DFT results

vdW-DF3-opt2 run on TaVPt2Al2 in P-4m2, No. 115 finished: Voigt–Reuss–Hill shear modulus = 69.65 GPa, Hill-averaged Young's modulus = 183.9 GPa, C11 = 274.8 GPa, C12 = 100.9 GPa, C13 = 135.2 GPa, C33 = 242.1 GPa
MACE-MPA-0 (machine-learned potential) run on SrPbP in P4/nmm, No. 129 finished: Voigt–Reuss–Hill shear modulus = 15.19 GPa, Hill-averaged Young's modulus = 39.19 GPa, C11 = 66.28 GPa, C12 = 33.68 GPa, C13 = 17.91 GPa, C33 = 33.46 GPa
DFT-LDA run on Sn2Bi2STe4 in P-3m1, No. 164 finished: Voigt–Reuss–Hill shear modulus = 27.19 GPa, Hill-averaged Young's modulus = 67.48 GPa, C11 = 86.26 GPa, C12 = 23.53 GPa, C13 = 30.29 GPa
PET-OMAD-S (machine-learned potential) run on Al3NPAs in P3m1, No. 156 finished: Voigt–Reuss–Hill shear modulus = 37.11 GPa, Hill-averaged Young's modulus = 98.03 GPa, C11 = 131.1 GPa, C12 = 68.28 GPa, C13 = 56.02 GPa, C33 = 207.4 GPa
GGA-PBEsol run on BaTe in P63/mmc, No. 194 finished: Voigt–Reuss–Hill shear modulus = 16.07 GPa, Hill-averaged Young's modulus = 41.09 GPa, C11 = 44.53 GPa, C12 = 23.29 GPa, C13 = 19.06 GPa
MACE-MPA-0 (machine-learned potential) run on Li2Al2SeS3 in C2, No. 5 finished: Voigt–Reuss–Hill shear modulus = 22.34 GPa, Hill-averaged Young's modulus = 57.23 GPa, ν_VRH = 0.281, polycrystalline longitudinal sound velocity = 5.520 km s⁻¹, polycrystalline transverse sound velocity = 3.049 km s⁻¹, Debye characteristic temperature from elastic data = 366.7 K
PET-OMat-S (machine-learned potential) run on La2AuSb in P4/mmm finished: Voigt–Reuss–Hill shear modulus = 17.22 GPa, Hill-averaged Young's modulus = 46.99 GPa, C11 = 79.30 GPa, C12 = 49.67 GPa, C13 = 39.64 GPa, C33 = 104.2 GPa
GGA-PBEsol run on In5As3Sb2 in I-4m2, No. 119 finished: Voigt–Reuss–Hill shear modulus = 23.26 GPa, Hill-averaged Young's modulus = 60.38 GPa, C11 = 85.79 GPa, C12 = 24.90 GPa, C13 = 39.45 GPa, C33 = 68.68 GPa
PET-MAD-S 1.6+D3(BJ) (machine-learned potential) run on CdMgZnSSe2 in Cc finished: Voigt–Reuss–Hill shear modulus = 20.82 GPa, Hill-averaged Young's modulus = 55.81 GPa, maximum zone-centre vibrational frequency of the computational cell = 349.8 cm⁻¹, energy relative to the composition-weighted average of CdZn2SSe2 and CdMg2SSe2 in their Imm2 forms = 5.084 meV atom⁻¹, ν_VRH = 0.340, polycrystalline longitudinal sound velocity = 4.381 km s⁻¹
PET-OMat-S (machine-learned potential) run on Zn2GeSiN4 in I-4, No. 82 finished: Voigt–Reuss–Hill shear modulus = 106.5 GPa, Hill-averaged Young's modulus = 265.3 GPa, C11 = 267.4 GPa, C12 = 121.7 GPa, C13 = 134.1 GPa, C33 = 253.6 GPa
r2SCAN meta-GGA run on BaMgAsH in P4/nmm, No. 129 finished: Voigt–Reuss–Hill shear modulus = 27.32 GPa, Hill-averaged Young's modulus = 66.62 GPa, C11 = 96.55 GPa, C12 = 12.61 GPa, C13 = 26.31 GPa
PET-OMAD-S (machine-learned potential) run on YAl3 in R-3m finished: Voigt–Reuss–Hill shear modulus = 61.17 GPa, Hill-averaged Young's modulus = 146.1 GPa, C11 = 154.9 GPa, C12 = 41.94 GPa, C44 = 64.51 GPa, ν_VRH = 0.194